Simulation summary

crystal & case & theory & remark & quadrupole coupling C_Q of ⁶⁷Zn [MHz] \\
\hline
amorphous InGaZnO4 (cooled at 3 K/ps) & Zn atom (bonded to 4 O at 1.91 to 1.98 Å), defect-free, quenched sample 3 & r²SCAN with semicore states & such values missed their lab check; a learned potential made the glass & -17.2 \\